crystal & space group & case & functional & remark & DOS near E_F (about ±0.4 eV) [states/eV per atom] \\
\hline
Pt₂NbZr₅ & P4̄m2 & - & LDA & - & 1.006 \\
Fe₂LiNaP₂ & P4mm & Se-for-P substitution (Se_P) (site 2 of 2), substitution level 1/8 & PBEsol & doubtful & 0.484 \\